DFT results

r2SCAN gives monoclinic Hf2TeSe7 (Pm) a bulk modulus of 42 GPa. MACE-MPA-0 (machine-learned potential) gives Rh4InSn6 (I-42m) a bulk modulus of 108 GPa. PET-MAD-S 1.6 (machine-learned potential) gives monoclinic Tl2Pb2Se3 (C2/m) a bulk modulus of 19 GPa. HSE06 gives monoclinic In3Ga4P2As5 (Cm) a bulk modulus of 68 GPa. r2SCAN predicts that monoclinic Lu4Al3GaC4 (Cm) has a bulk modulus of 114 GPa. PET-MAD-S 1.6+D3(BJ) (machine-learned potential) gives Zn5HgS6 (P1) a bulk modulus of 82 GPa. PBEsol predicts that trigonal Rb2PtC6N6 (P-31m) has a bulk modulus of 15 GPa. PBEsol predicts that monoclinic BaCuBiTe3 (P21/m) has a bulk modulus of 33 GPa. PBEsol predicts that monoclinic Zn5CdS5Se (P2) has a bulk modulus of 73 GPa. PET-MAD-S 1.6 (machine-learned potential) gives hexagonal ScCu5 (P6/mmm) a bulk modulus of 113 GPa. PBEsol predicts that orthorhombic HfBi2Sb (Cmc21) has a bulk modulus of 75 GPa. HSE06 predicts that hexagonal Mg3PtGa3Ge2 (P-62m) has a bulk modulus of 81 GPa. PBEsol gives Mn2PtCu (F222) (remark: not the ground state) a bulk modulus of 156 GPa. PBEsol predicts that monoclinic LaY6LuSi8 (Cm) has a bulk modulus of 90 GPa. MACE-MPA-0 (machine-learned potential) gives monoclinic Y2Ti2Ga2B (C2/m) a bulk modulus of 57 GPa. PET-OMat-S (machine-learned potential) gives tetragonal Cs2NiBrCl5 (I4mm) a bulk modulus of 11 GPa. PBEsol predicts that orthorhombic Mg3PdCu (Cmcm) has a bulk modulus of 67 GPa. MACE-MPA-0 (machine-learned potential) gives hexagonal Nb2Co3Al (P63/mmc) a bulk modulus of 199 GPa. HSE06 gives monoclinic Mo2W3Al (Cm) a bulk modulus of 265 GPa. LDA predicts that tetragonal YRhAl5 (P4/mmm) has a bulk modulus of 106 GPa. SevenNet-l3i5 (machine-learned potential) gives trigonal Co4Pd3Ni3 (P3m1) a bulk modulus of 195 GPa. PBEsol gives CaIrCoSi2 (I-4m2) a bulk modulus of 139 GPa. r2SCAN predicts that monoclinic BeCd3SeTe3 (Cm) has a bulk modulus of 45 GPa. SevenNet-0 (machine-learned potential) gives orthorhombic NaAgTe2O7 (Imma) a bulk modulus of 95 GPa. PET-OMat-S (machine-learned potential) predicts that cubic YScPt2 (Fm-3m) has a bulk modulus of 120 GPa. PBEsol predicts that CoIrCu4In6 (C2/m) has a bulk modulus of 124 GPa. PBEsol predicts that tetragonal MgVRu2 (P4/mmm) has a bulk modulus of 179 GPa. PET-OMAD-S+D3(BJ) (machine-learned potential) gives tetragonal GaAlSb2 (I-42d) a bulk modulus of 55 GPa. r2SCAN predicts that monoclinic Ag2In2SSe3 (C2) has a bulk modulus of 48 GPa. HSE06 predicts that rhombohedral Ca4AgAu2Bi (R-3m) has a bulk modulus of 37 GPa. r2SCAN gives triclinic Be2SnSiSb2As2 (P1) a bulk modulus of 65 GPa. HSE06 gives tetragonal palladium monosilicide (P4/nmm) a bulk modulus of 170 GPa.